Computed values

Task: estimate the DD-RSH-CAM result for Y_Ge in triclinic Ge₄SeS₃ (P-1) (ordered alloy, Wyckoff position 2i, coordinated by 3 S at an average distance of 2.44 Å).
Answer: distance from the Y atom to its nearest neighbour, S (charge +1) 2.71 Å and displacement of the Y atom from the lattice site (charge +1) 0.45 Å

Task: estimate the HSE06 on r²SCAN geometries result for an O atom (bonded to 1 Ga and 3 Zn; 3.29 Å from the defect) at interstitial H (charge +1; as a hydroxyl; nearest metals Zn at 2.3 Å, Ga at 2.6 Å, Ga at 2.7 Å, In at 2.9 Å and Zn at 2.9 Å) in amorphous In-Ga-Zn-O (In:Ga:Zn = 1:1:4) (remark: such values missed their lab check; a learned potential made the glass).
Answer: quadrupole coupling C_Q of ¹⁷O -3.35 MHz

Task: estimate the harmonic transition-state theory on rev-vdW-DF2 result for SiH₂I₂(ads) → SiHI₂(ads) + H(ads) on Ni-terminated δ-Ni₂Si(100) (axes b < a < c), I-precovered at 5.7 nm⁻² (1.05 nm² of surface per periodic cell) (remark: this method missed its lab check on clean surfaces' barriers; an adsorbed state may be short-lived).
Answer: log10 of the forward rate constant in s⁻¹ (200 °C) 11.1, log10 of the forward rate constant in s⁻¹ (300 °C) 11.4 and log10 of the forward rate constant in s⁻¹ (400 °C) 11.7

Q: What does harmonic transition-state theory on RPBE//rev-vdW-DF2 give for the reaction HI* → H* + I* on Si-terminated TaSi2(10-12) precovered with 7.9 Si per nm² (1.53 nm² cell) (remark: the reactant is unbound in this method, so this means little)?
A: The log10 of the forward rate constant in s⁻¹ (200 °C) is 10.9, the log10 of the forward rate constant in s⁻¹ (300 °C) is 11.0 and the log10 of the forward rate constant in s⁻¹ (400 °C) is 11.1.

Q: What does RPBE give for an N dangling bond (backed by two Si) near the interface of SiO2 on Si3N4 (6.6 Å into the amorphous Si3N4 from interface 2, total charge 0, reaction: N-H → bare N + H on a nearby anion) (remark: one path at one site in one model; not checked against measurements)?
A: The forward barrier is 1.44 eV, the reverse barrier is 0.17 eV and the reaction energy (final less initial state) is 1.27 eV.

Task: estimate the LAK on r²SCAN geometries result for a Zn atom (bonded to 4 O; 3.24 Å from the defect) at interstitial H (charge -1; as a hydroxyl; nearest metals Zn at 2.4 Å, Ga at 2.4 Å, Zn at 2.4 Å, Zn at 2.7 Å and Ga at 3.1 Å) in amorphous In-Ga-Zn-O (In:Ga:Zn = 2:1:3) (remark: such values missed their lab check; a learned potential made the glass; it may ionize in a larger cell; metals trap two of the electrons, and in HSE06 such forms are almost never as stable as charge +1; the sign means little, as η is near 1).
Answer: quadrupole coupling C_Q of ⁶⁷Zn -16.9 MHz

Q: What does ωB97M(2) with measured sublimation enthalpies and rev-vdW-DF2's formation energy of the solid give for the reaction Ti(N(CH3)2)2Cl2(g) + 1/2 [AlCl3]2(g) + 5/2 H2(g) → TiAl(s) + HN(CH3)2(g) + CH3NCH2(g) + 5 HCl(g) (remark: the same calculation in ωB97M-V missed its lab check)?
A: The reaction enthalpy at 298 K is 7.36 eV.

Task: estimate the HSE06+D3(BJ) result for a Mo vacancy near the amorphous SiO₂/monolayer MoS₂ interface (depth 3.1 Å in the MoS₂ monolayer from interface 2, 6 S neighbours) (remark: one site in one model; the carrier is trapped on other atoms nearby).
Answer: net spin moment (charge state 0) 2 μB, shortest distance across the vacancy, S-S (charge state 0) 2.05 Å and largest Hirshfeld spin of one atom, on Mo (charge state 0) 0.59 μB

Task: estimate the DFT-r2SCAN result for a Ga atom (bonded to 4 O and 1 H; to 4 O without the defect; 1.71 Å from the defect) at interstitial H (charge -1; as H on metal; nearest metals Ga at 1.6 Å, Ga at 1.7 Å, Ga at 2.8 Å, Ga at 3.0 Å and Ga at 3.1 Å) in a-Ga-Zn-O (cation ratio Ga:Zn = 5:1) (remark: such values missed their lab check; a learned potential made the glass; usually not the lowest form at this charge).
Answer: quadrupole coupling C_Q of ⁷¹Ga 17.6 MHz and field-gradient asymmetry η 0.75

Q: What does r²SCAN + T-matrix and Boltzmann transport give for Sn_C in 3C-silicon carbide (q = +3, S = 3/2, without phonon–carrier scattering, n_def = 1×10²⁰ cm⁻³) (remark: this method missed its lab check on dopants that give free carriers; leaves out scattering by the defect's spin or reorientation)?
A: The mean phonon-defect scattering rate from the mass change alone (2 THz) is 1.2 ns⁻¹, the mean phonon-defect scattering rate from the mass change alone (3 THz) is 10 ns⁻¹, the mean phonon-defect scattering rate from the mass change alone (4 THz) is 79 ns⁻¹, the mean phonon-defect scattering rate from the mass change alone (6 THz) is 300 ns⁻¹, the mean phonon-defect scattering rate from the mass change alone (8 THz) is 83 ns⁻¹ and the mean phonon-defect scattering rate from the mass change alone (12 THz) is 73 ns⁻¹.

Task: estimate the RPA@PBEsol//r²SCAN+rVV10 result for MeNH2 adsorbed on bare monoclinic ZrO2(-111) (not dissociated, surface concentration 0.75E14 cm-2) (remark: not checked against measurements).
Answer: adsorption energy (negative if bound) -1.37 eV

Task: estimate the HSE06//r²SCAN+rVV10 result for the removal of one surface atom as AsF3(g) on GaAs(110) + 3.0 F/nm² (adsorbed on the bare surface) (simulation cell with a 1.35 nm² cross-section parallel to the surface) (remark: not checked against measurements; a rebuilt layer, which a real surface needn't reach; an upper bound).
Answer: removal energy (at the easiest site found, with any ligands taken from the surface) 4.15 eV